Computed values

1. Be3TeSe2 [P31]: DD-RSH-CAM with spin-orbit coupling theoretical energy by which the lowest direct gap exceeds the band gap with the DD-RSH-CAM functional 0.43 eV
2. WSi$_{2}$N$_{4}$ [#160]: DD-RSH-CAM with spin-orbit coupling theoretical energy by which the lowest direct gap exceeds the band gap with the DD-RSH-CAM functional 0.09 eV